First-principles data

Si vacancy with added 4 H near the interface of pseudomorphic Si0.75Ge0.25 on Si(001), d_int = 3.4 Å (in Si0.75Ge0.25, from interface #1) | HSE06 (remark: one site in one model; not checked against measurements) | binding energy (positive if bound) relative to 4 separate atoms of interstitial H 8.3 Å into the Si0.75Ge0.25 (Fermi level at mid-gap of Si0.75Ge0.25) 8.87 eV | binding energy (positive if bound) relative to 4 separate atoms of interstitial H 8.3 Å into the Si0.75Ge0.25 (Fermi level at the CBM of Si0.75Ge0.25) 6.17 eV